Computed values

Formula  Case  Method  Remark  Result
polar orthorhombic (Pca21) Hf0.5Zr0.5O2 with N on 3.12% of the anion sites and compensating vacancies on 1.56% of the O sites  (001) film at 0% biaxial strain, one quasi-random Hf16Zr16O61N2 cell  r2SCAN+rVV10  -  effective coordination number of hafnium 6.7; d_mean(Hf), bond length 2.134 Å; effective coordination number of zirconium 6.6; d_mean(Zr), bond length 2.144 Å; effective coordination number of oxygen 3.4; d_mean(O), bond length 2.138 Å
the gas-phase reaction [Zr(OEt)4]2 → 2 Zr(OEt)4  -  a collision-limit estimate on ωB97M(2)//PBE0-D3(BJ)  not checked against measurements  maximum possible log10 k∞ at 200 °C, k∞ in s⁻¹ 4.6; maximum possible log10 k∞ at 300 °C, k∞ in s⁻¹ 7.5; maximum possible log10 k∞ at 400 °C, k∞ in s⁻¹ 9.6
2H-molybdenum diselenide  hydrogen on the selenium site (H(Se))  HSE06  this charge state isn't settled  minimum H–Mo interatomic distance in charge state +1 2.08 Å; displacement of H from the lattice site in charge state +1 0.67 Å; minimum H–Mo interatomic distance in charge state 0 2.04 Å; displacement of H from the lattice site in charge state 0 0.74 Å; minimum H–Mo interatomic distance in charge state -1 2.00 Å; displacement of H from the lattice site in charge state -1 0.78 Å
isolated neutral Cu–I atom pair  lowest electronic state found, spin-unrestricted  scalar-relativistic PBE0  unlike r2SCAN's  number of spin-up minus spin-down electrons with the atoms 0.3 Å apart 2; number of spin-up minus spin-down electrons with the atoms 0.4 Å apart 2; number of spin-up minus spin-down electrons with the atoms 0.6 Å apart 0.00